Computed values

Tl2NpO2F4 [C2/m] by r²SCAN+U => depth of the other spin channel's band edge below the valence band maximum 0.11 eV, E_CBM(opposite spin) − E_CBM 0.32 eV
Rb4CuPu3O12 [P1] by r²SCAN+U => depth of the other spin channel's band edge below the valence band maximum 0.03 eV, E_CBM(opposite spin) − E_CBM 0.34 eV
MgMn6Nb4O18 [P3] by r²SCAN+U => depth of the other spin channel's band edge below the valence band maximum 0.12 eV, E_CBM(opposite spin) − E_CBM 1.11 eV
RbMnVCl6 [C2] by r²SCAN+U+rVV10 => depth of the other spin channel's band edge below the valence band maximum 1.22 eV, E_CBM(opposite spin) − E_CBM 1.24 eV
Rb2Ni(SO4)2·6H2O [P21/c] by r²SCAN+U => depth of the other spin channel's band edge below the valence band maximum 0.24 eV, E_CBM(opposite spin) − E_CBM 0.56 eV
GdYb3V4O16 [C222] by r²SCAN => depth of the other spin channel's band edge below the valence band maximum 0.21 eV, E_CBM(opposite spin) − E_CBM 2.25 eV
Bi2V3(PO4)6 [P1] by r²SCAN+U => depth of the other spin channel's band edge below the valence band maximum 1.11 eV, E_CBM(opposite spin) − E_CBM 0.16 eV
Mn2PuO6 [Pnnm] by r²SCAN+U => depth of the other spin channel's band edge below the valence band maximum 1.25 eV, E_CBM(opposite spin) − E_CBM 1.56 eV